DFT results

According to DFT-LDA, orthorhombic N2TaW [Pmm2, #25] (+3% biaxial strain in the (100) plane) has a calculated energy band gap of 0.0 eV.